First-principles data

At the DFT-LDA level, a TiO2/ZrO2 superlattice (rutile phase, (100) stacking) (alternating 3 and 3 cation layers, zero stress, space group P2, axes of the ideal rutile cell) (remark: the same calculation in PBEsol on the r2SCAN+rVV10 structure missed its lab check) shows an optical dielectric constant along the a axis of 5.87, an ε^∞_bb of 5.99 and a high-frequency dielectric constant along c of 6.33.
At the DFT (PBEsol) level, Ti-site-substituted SrTiO3 in the perovskite structure (1 Zr per 4 f.u.) ((001)-oriented film fully strained on SrVO3, P4 symmetry, pseudocubic axes a ≤ b) (remark: the same calculation in PBEsol on the r2SCAN+rVV10 structure missed its lab check; for one orientation of the dopants) shows an optical dielectric constant along the a axis of 5.73, an ε^∞_bb of 5.73 and a high-frequency dielectric constant along c of 5.30.
At the DFT-LDA level, rutile-type TiO2 ((101) film clamped to the lattice of SnO2, space group Pc, the ideal rutile cell's axes) (remark: the same calculation in PBEsol on the r2SCAN+rVV10 structure missed its lab check) shows an optical dielectric constant along the a axis of 6.59, an ε^∞_bb of 6.60 and a high-frequency dielectric constant along c of 8.25.
According to PBEsol on r2SCAN+rVV10 geometries, a TiO2/ZrO2 superlattice (rutile phase, (001) stacking) (alternating blocks of 2 and 1 cation planes, no applied stress, C2/c, directions indexed on the ideal rutile cell, taking a ≤ b) (remark: this method missed its lab check; the rutile cell can't hold a distortion that may lower it; its symmetry isn't settled) has an optical dielectric constant along the a axis of 6.47, an ε^∞_bb of 6.47 and a high-frequency dielectric constant along c of 7.41.
At the PBEsol on r2SCAN+rVV10 geometries level, LaAlO3 in its perovskite form ((111) epitaxial film at a biaxial misfit strain of +2%, R-3c phase, pseudocubic axes chosen so that a ≤ b ≤ c) (remark: this method missed its lab check) shows an optical dielectric constant along the a axis of 4.79, an ε^∞_bb of 4.79 and a high-frequency dielectric constant along c of 4.79.
At the PBEsol on r2SCAN+rVV10 geometries level, TiO2 (anatase, 8 f.u.) with B on 1 of the Ti sites and F on 1 of the O sites (energetically preferred among sampled configurations, mechanically free, P1 structure, axes a ≤ b of the anatase parent cell) (remark: this method missed its lab check) shows an optical dielectric constant along the a axis of 5.98, an ε^∞_bb of 5.61 and a high-frequency dielectric constant along c of 5.73.
According to DFT (PBEsol), rutile TiO2 with 1 Ti replaced by La and 1 by Ta in a supercell of 16 formula units (lowest-energy arrangement identified, zero stress, space group P1, ideal rutile cell setting with a ≤ b) (remark: the same calculation in PBEsol on the r2SCAN+rVV10 structure missed its lab check; the rutile cell is partly reconstructed; the rutile cell can't hold a distortion that may lower it) has an optical dielectric constant along the a axis of 6.56, an ε^∞_bb of 6.65 and a high-frequency dielectric constant along c of 7.80.
At the PBEsol on r2SCAN+rVV10 geometries level, a rutile cell of 8 TiO2 formula units with 2 Ti replaced with Sc and 1 O atom removed (most stable configuration found, (110)-oriented film coherently strained on SnO2, Cm symmetry, ideal rutile axes with a ≤ b) (remark: this method missed its lab check; for one orientation of the dopants) shows an optical dielectric constant along the a axis of 5.77, an ε^∞_bb of 5.79 and a high-frequency dielectric constant along c of 6.46.